formula	symmetry	theory	result	lab value
Mg3GaN3	R3m	r²SCAN	high-frequency dielectric constant ε_∞ 5.14; min ω_opt(Γ) 132 cm^-1; wavenumber of the highest vibrational mode at the Brillouin zone center with TO–LO splitting 763 cm^-1; average frequency ω_avg of the polar lattice vibrations 353 cm^-1	-
RbSCN	Cm	r²SCAN, static, by perturbation theory	static powder SHG coefficient 1.81 pm/V; static-limit second-order nonlinear coefficient d for identical polarisations at the optimum orientation 4.26 pm/V	-
CaZn3O4	Pm	r²SCAN	mass density 4.79 g/cm³; ΔE vs. competing phases 85 meV per atom; crystal binding energy relative to isolated atoms 4.18 eV atom⁻¹	-
UIr3	Pm-3m	GGA-PBEsol	mass density 21.12 g/cm³; DOS at E_F 0.85 per eV per atom	-
cubic TiS2	Fd-3m	r²SCAN	mass density 3.15 g/cm³; ΔE vs. competing phases 17 meV per atom; crystal binding energy relative to isolated atoms 5.01 eV atom⁻¹	TiS2 (P-3m1): density = 3.28 g/cm³, cohesive energy = 4.94 eV per atom (heats of formation)
CaYOs2Si2	P4mm	GGA-PBE	mass density 7.85 g/cm³; ΔE vs. competing phases 50 meV per atom; crystal binding energy relative to isolated atoms 5.89 eV atom⁻¹; DOS at E_F 0.73 per eV per atom	-
Mg2Ru2Ge	P4/mbm	r²SCAN	total solar absorptance of a smooth, flat surface 49 %; plasmonic FOM (−Re ε/Im ε) at 633 nm 0.00; spectral reflectance at 633 nm 57 %; daylight transmittance at a film thickness of 10 nm 28 %; ΔR between polarizations at 633 nm 24 points; second-largest principal plasma energy ħω_p as a fraction of the largest 0.70	-
LiThCuAs2	P3m1	r²SCAN	ΔE_f -0.97 eV atom⁻¹	-
Be3WN4	Pmn21	r²SCAN	mass density 6.23 g/cm³; ΔE vs. competing phases -10 meV per atom; crystal binding energy relative to isolated atoms 5.79 eV atom⁻¹	-
KNa2Nb3O9	P3c1	HSE	computed energy band gap 3.93 eV	-
PdAsS	Pmn21	r²SCAN	total solar absorptance of a smooth, flat surface 51 %; plasmonic FOM (−Re ε/Im ε) at 633 nm 0.00; spectral reflectance at 633 nm 40 %	-
Li4AgI	R-3m	optB86b-vdW	volume per atom 20.5 Å3/atom	-